Simulation summary

Formula & System & Theory & Remark & Result \\
\hline
amorphous In-Ga-Zn-O (In:Ga:Zn = 2:1:1) & O atom (bonded to 2 In and 1 Ga; 2.97 Å from the defect) at an O vacancy (charge 0; the missing O was bonded to 1 In and 2 Ga; nearest metals In at 1.6 Å, Ga at 1.7 Å, Ga at 2.2 Å, Zn at 3.4 Å and Zn at 3.5 Å) & HSE06 on r2SCAN geometries & such values missed their lab check; a learned potential made the glass & ¹⁷O quadrupole coupling constant (C_Q) 5.21 MHz \\
amorphous In-Zn mixed oxide with a molar In-to-Zn ratio of 1:5 & O atom (bonded to 2 In and 2 Zn at 1.95 to 2.44 Å), defect-free, melt-quenched sample 6 & r2SCAN with semicore states & such values missed their lab check; a learned potential made the glass & ¹⁷O quadrupole coupling constant (C_Q) -2.12 MHz \\
amorphous In-Ga-Zn-O (In:Ga:Zn = 3:1:1) & O atom (bonded to 2 In, 1 Ga and 1 Zn; 3.56 Å from the defect) at an O vacancy (charge +2; the missing O was bonded to 2 In and 2 Zn; nearest metals Zn at 2.2 Å, In at 2.5 Å, Zn at 2.6 Å, In at 2.7 Å and Zn at 3.6 Å) & HSE06 on r2SCAN geometries & such values missed their lab check; a learned potential made the glass & ¹⁷O quadrupole coupling constant (C_Q) 2.90 MHz \\
amorphous In-Ga-Zn-O (In:Ga:Zn = 10:1:1) & O atom (neighbours In at 2.16 Å (which has 5 O), In at 2.18 Å (5 O), Zn at 2.22 Å (5 O), In at 2.29 Å (6 O); 2.15 Å from the defect) at an O vacancy (charge +2; the missing O was bonded to 2 In and 1 Zn; nearest metals Zn at 1.7 Å, In at 2.5 Å, In at 2.6 Å, In at 3.4 Å and In at 3.5 Å) & LAK on r2SCAN geometries & such values missed their lab check; a learned potential made the glass & ¹⁷O quadrupole coupling constant (C_Q) -2.80 MHz; electric field gradient asymmetry parameter 0.55 \\
amorphous In-Ga oxide (In:Ga = 2:1) & O atom (bonded to 3 In and 1 Ga; 3.45 Å from the defect) at an O vacancy (charge +2; the missing O was bonded to 4 In; nearest metals In at 2.1 Å, In at 2.2 Å, In at 2.4 Å, In at 2.7 Å and In at 3.2 Å) & r2SCAN & such values missed their lab check; a learned potential made the glass; the sign means little, as η is near 1 & ¹⁷O quadrupole coupling constant (C_Q) 1.19 MHz; electric field gradient asymmetry parameter 0.96 \\
amorphous In-Zn oxide (In:Zn = 1:1) & O atom (bonded to 3 In and 1 Zn; 3.94 Å from the defect) at interstitial H (charge -1; as a hydroxyl; nearest metals In at 2.5 Å, In at 2.5 Å, In at 2.7 Å, Zn at 2.8 Å and In at 2.9 Å) & LAK on r2SCAN geometries & such values missed their lab check; a learned potential made the glass; it may ionize in a larger cell; metals trap two of the electrons, and in HSE06 such forms are almost never as stable as charge +1 & ¹⁷O quadrupole coupling constant (C_Q) -1.97 MHz \\
In$_{2}$O$_{3}$ in the amorphous phase & O atom (bonded to 3 In; 2.92 Å from the defect) at an O vacancy with one H 3.8 Å away (charge -1; as H on metal; the missing O was bonded to 3 In; the metals nearest to the vacant site are In at 1.8 Å, In at 1.9 Å, In at 2.2 Å, In at 3.5 Å and In at 3.5 Å) & HSE06 on r2SCAN geometries & such values missed their lab check; a learned potential made the glass; it may ionize in a larger cell; metals trap two of the electrons, and in HSE06 such forms are almost never as stable as charge +1 & ¹⁷O quadrupole coupling constant (C_Q) 5.52 MHz \\
amorphous In-Ga-Zn oxide (In:Ga:Zn = 1:3:6) & O atom (bonded to 2 In and 2 Zn; 3.31 Å from the defect) at an O vacancy (charge +2; the missing O was bonded to 2 Ga and 1 Zn; nearest metals Ga at 1.8 Å, Zn at 1.9 Å, Ga at 2.7 Å, In at 3.1 Å and Zn at 3.1 Å) & r2SCAN & such values missed their lab check; a learned potential made the glass & ¹⁷O quadrupole coupling constant (C_Q) 3.59 MHz; electric field gradient asymmetry parameter 0.20 \\
amorphous In-Ga-Zn-O (In:Ga:Zn = 3:2:1) & O atom (bonded to 3 In and 1 Ga at 1.89 to 2.37 Å), defect-free, melt-quenched sample 7 & r2SCAN with semicore states & such values missed their lab check; a learned potential made the glass & ¹⁷O quadrupole coupling constant (C_Q) 3.69 MHz \\
amorphous Ga-Zn mixed oxide with a molar Ga-to-Zn ratio of 1:5 & O atom (bonded to 4 Zn; 3.34 Å from the defect) at an O vacancy holding two H (charge 0; as two H on metals; the missing O was bonded to 1 Ga and 3 Zn; nearest metals Zn at 1.6 Å, Ga at 2.0 Å, Zn at 2.2 Å, Zn at 2.3 Å and Ga at 3.3 Å) & LAK on r2SCAN geometries & such values missed their lab check; a learned potential made the glass & ¹⁷O quadrupole coupling constant (C_Q) 1.95 MHz \\
amorphous In-Ga mixed oxide with a molar In-to-Ga ratio of 3:1 & O atom (bonded to 3 In and 1 Ga; 2.27 Å from the defect) at interstitial H (charge -1; as a hydroxyl; nearest metals In at 2.4 Å, Ga at 2.6 Å, In at 2.6 Å, In at 2.7 Å and In at 2.8 Å) & LAK on r2SCAN geometries & such values missed their lab check; a learned potential made the glass; it may ionize in a larger cell; metals trap two of the electrons, and in HSE06 such forms are almost never as stable as charge +1 & ¹⁷O quadrupole coupling constant (C_Q) -3.00 MHz \\
amorphous In-Ga-Zn-O (In:Ga:Zn = 4:1:1) & O atom (bonded to 2 In and 2 Ga; 3.47 Å from the defect) at interstitial H (charge -1; as a hydroxyl; nearest metals In at 2.6 Å, In at 2.7 Å, In at 2.7 Å, In at 3.0 Å and In at 3.1 Å) & HSE06 on r2SCAN geometries & such values missed their lab check; a learned potential made the glass; it may ionize in a larger cell; metals trap two of the electrons, and in HSE06 such forms are almost never as stable as charge +1 & ¹⁷O quadrupole coupling constant (C_Q) 3.99 MHz \\
amorphous Ga-Zn mixed oxide with a molar Ga-to-Zn ratio of 1:1 & O atom (bonded to 1 Ga and 2 Zn; 2.54 Å from the defect) at interstitial H (charge -1; as H on metal; nearest metals Zn at 1.7 Å, Zn at 1.8 Å, Zn at 2.3 Å, Zn at 2.4 Å and Zn at 2.7 Å) & LAK on r2SCAN geometries & such values missed their lab check; a learned potential made the glass; usually not the lowest form at this charge; includes a lasting rearrangement of the glass & ¹⁷O quadrupole coupling constant (C_Q) -4.30 MHz \\
amorphous In-Ga-Zn-O (In:Ga:Zn = 1:2:1) & O atom (bonded to 1 In, 1 Ga and 1 Zn; 3.30 Å from the defect) at an O vacancy (charge +2; the missing O was bonded to 1 In, 1 Ga and 1 Zn; nearest metals Zn at 2.5 Å, In at 2.8 Å, Ga at 2.9 Å, Ga at 3.2 Å and Zn at 3.3 Å) & HSE06 on r2SCAN geometries & such values missed their lab check; a learned potential made the glass & ¹⁷O quadrupole coupling constant (C_Q) 5.07 MHz \\
amorphous In-Zn oxide (In:Zn = 1:2) & O atom (bonded to 1 In and 3 Zn; 2.67 Å from the defect) at an O vacancy holding two H (charge +2; as one H on metal and a hydroxyl; the missing O was bonded to 1 In and 3 Zn; nearest metals Zn at 1.9 Å, Zn at 2.0 Å, In at 2.2 Å, Zn at 2.2 Å and Zn at 2.8 Å) & LAK on r2SCAN geometries & such values missed their lab check; a learned potential made the glass & ¹⁷O quadrupole coupling constant (C_Q) 2.18 MHz \\
amorphous In-Ga-Zn-O (In:Ga:Zn = 2:3:1) & O atom (bonded to 2 In, 1 Ga and 1 Zn; to 2 In and 2 Ga without the defect; 1.54 Å from the defect) at an O vacancy (charge +2; the missing O was bonded to 2 In and 2 Zn; nearest metals In at 1.8 Å, Zn at 2.0 Å, Zn at 2.3 Å, In at 3.0 Å and Ga at 3.3 Å) & HSE06 on r2SCAN geometries & such values missed their lab check; a learned potential made the glass & ¹⁷O quadrupole coupling constant (C_Q) 1.51 MHz \\
amorphous In-Ga-Zn-O (In:Ga:Zn = 1:1:2) & O atom (bonded to 1 Ga and 3 Zn; 3.26 Å from the defect) at an O vacancy (charge +2; the missing O was bonded to 4 Zn; nearest metals Zn at 2.2 Å, Zn at 2.5 Å, Zn at 2.6 Å, Ga at 3.3 Å and Ga at 3.6 Å) & r2SCAN & such values missed their lab check; a learned potential made the glass & ¹⁷O quadrupole coupling constant (C_Q) 2.89 MHz; electric field gradient asymmetry parameter 0.89 \\
Ga$_{2}$O$_{3}$ in the amorphous phase & O atom (bonded to 3 Ga at 1.86 to 1.88 Å), defect-free, melt-quenched sample 6 & LAK on r2SCAN geometries & such values missed their lab check; a learned potential made the glass & ¹⁷O quadrupole coupling constant (C_Q) 6.41 MHz \\
amorphous In-Ga oxide (In:Ga = 1:5) & O atom (bonded to 3 Ga; 3.25 Å from the defect) at an O vacancy holding one H (charge +1; as H on metal; the missing O was bonded to 3 Ga; nearest metals Ga at 1.7 Å, Ga at 2.1 Å, Ga at 2.2 Å, Ga at 3.4 Å and Ga at 3.6 Å) & HSE06 on r2SCAN geometries & such values missed their lab check; a learned potential made the glass; the structure isn't a minimum in HSE06 & ¹⁷O quadrupole coupling constant (C_Q) -3.85 MHz \\
amorphous In-Ga-Zn-O (In:Ga:Zn = 2:1:2) & O atom (bonded to 1 In, 1 Ga and 1 Zn; to 1 In and 2 Zn without the defect; 3.28 Å from the defect) at an O vacancy (charge 0; the missing O was bonded to 2 In and 1 Ga; nearest metals In at 1.5 Å, In at 2.0 Å, Ga at 2.1 Å, Ga at 3.2 Å and Zn at 3.4 Å) & LAK on r2SCAN geometries & such values missed their lab check; a learned potential made the glass & ¹⁷O quadrupole coupling constant (C_Q) 3.37 MHz \\
amorphous In-Ga mixed oxide with a molar In-to-Ga ratio of 1:1 & O atom (bonded to 3 Ga; 2.87 Å from the defect) at interstitial H (charge -1; as a hydroxyl; nearest metals Ga at 2.5 Å, In at 2.5 Å, In at 2.7 Å, In at 2.7 Å and In at 2.8 Å) & LAK on r2SCAN geometries & such values missed their lab check; a learned potential made the glass; it may ionize in a larger cell; metals trap two of the electrons, and in HSE06 such forms are almost never as stable as charge +1; includes a lasting rearrangement of the glass & ¹⁷O quadrupole coupling constant (C_Q) 4.87 MHz \\
amorphous In-Ga oxide (In:Ga = 1:2) & O atom (bonded to 1 In and 2 Ga; 2.60 Å from the defect) at an O vacancy (charge +2; the missing O was bonded to 3 Ga; nearest metals Ga at 2.0 Å, Ga at 2.1 Å, Ga at 2.2 Å, In at 3.2 Å and Ga at 3.7 Å) & r2SCAN & such values missed their lab check; a learned potential made the glass; includes a lasting rearrangement of the glass & ¹⁷O quadrupole coupling constant (C_Q) 5.47 MHz; electric field gradient asymmetry parameter 0.82 \\
amorphous In-Zn mixed oxide with a molar In-to-Zn ratio of 2:1 & O atom (bonded to 3 In; 3.62 Å from the defect) at an O vacancy (charge +2; the missing O was bonded to 3 In; nearest metals In at 1.9 Å, In at 2.2 Å, In at 2.5 Å, In at 3.0 Å and In at 3.2 Å) & HSE06 on r2SCAN geometries & such values missed their lab check; a learned potential made the glass & ¹⁷O quadrupole coupling constant (C_Q) 5.67 MHz \\
amorphous In-Ga-Zn-O (In:Ga:Zn = 1:3:2) & O atom (bonded to 2 Ga and 1 Zn; 2.87 Å from the defect) at an O vacancy with one H 2.6 Å away (charge -1; as H on metal; the missing O was bonded to 1 Ga and 3 Zn; the metals nearest to the vacant site are Ga at 1.5 Å, Zn at 1.7 Å, Zn at 1.8 Å, Zn at 3.0 Å and Ga at 3.3 Å) & r2SCAN & such values missed their lab check; a learned potential made the glass; metals trap two of the electrons, and in HSE06 such forms are almost never as stable as charge +1 & ¹⁷O quadrupole coupling constant (C_Q) -4.03 MHz; electric field gradient asymmetry parameter 0.88 \\